First-principles data

r2SCAN meta-GGA gives rhombohedral Cr2MnGeSe6 (R3, No. 146) a net magnetic moment of 0.96 μB per atom.
optPBE-vdW predicts that MoCr4Al (F-43m) has a formation energy of -0.05 eV per atom.
DFT-LDA predicts that trigonal Ga2In4Se5S (P3m1, No. 156) has a calculated band gap of 0.34 eV.
r2SCAN meta-GGA gives rhombohedral SnInAg (R3m, No. 160) a density of 8.032 g/cm³, a mean distance to the nearest neighbour of 2.923 Å, a lattice constant a of 3.446 Å, a lattice constant c of 20.59 Å and a mean distance from the Sn site to its 12 nearest neighbours of 3.273 Å.
HSE06 hybrid DFT gives monoclinic Al7GaP2As6 (Pm, No. 6) (under biaxial strain of -2% in the (100) plane) a calculated smallest direct gap of 2.137 eV, an energy relative to the unstrained cell of 8.739 meV/atom and a mean in-plane stress, positive in tension of -3.072 GPa.
r2SCAN meta-GGA gives orthorhombic CoFeCr6B4 (Amm2, No. 38) (under biaxial strain of +0.8% in the (001) plane) a lattice constant a of 4.214 Å, a lattice constant b of 7.160 Å, a lattice constant c of 7.197 Å, a density of 7.187 g/cm³, a mean distance to the nearest neighbour of 2.140 Å and a shortest distance from B to its first shell of neighbours of 2.076 Å.
DFT-LDA gives monoclinic C4H11NO2 (P2_1/c, No. 14) a mean electron effective mass of 1.17 electron masses.
Measurements on WO3 (P4/nmm) find a = 5.25, c = 3.915 Å (α (tetragonal), phase stable 720 to 900 C). Measurements on WO3 (P21/c) find a density of 7.16 g/cm³. r2SCAN meta-GGA gives alpha-tungstia (P4/nmm, No. 129) a density of 6.871 g/cm³ and a lattice constant a of 5.327 Å.
r2SCAN meta-GGA predicts that pyrite platinum dinitride (under biaxial strain of -1.6% in the (001) plane) has an energy relative to the unstrained cell of 13.27 meV/atom and a mean in-plane stress, positive in tension of -14.81 GPa.
HSE06+D3 predicts that trigonal Mo2WSe4Te2 (P3m1, No. 156) (uniaxial [11-20] strain of +3.6%) has a mean transverse strain of -0.571 %.
Experiment gives Cu (Fm-3m) a bulk modulus of 137.8 GPa. EAM (force field) predicts that bcc copper has a bulk modulus of 123 GPa.
r2SCAN meta-GGA predicts that Cs2InBiI6 (Fm-3m) (-3% biaxial strain in the (111) plane) has a volume of 49.0 Å³ per atom.